{"compound": "tungsten disilicide", "space_group": "I4/mmm, No. 139", "system": "interstitial silicon, most favourable hollow-site position identified, excluding dumbbell configurations", "method": "RPBE + dilute-defect thermodynamics", "remark": "not checked against measurements; may not be converged with the cell's size", "apparent activation energy of defect formation at 300 °C in the perfectly stoichiometric compound [eV]": 5.66, "apparent activation energy of defect formation at 300 °C for a 0.2 at.% Si excess [eV]": 4.80, "apparent activation energy of defect formation at 300 °C for a 0.2 at.% W excess [eV]": 7.24}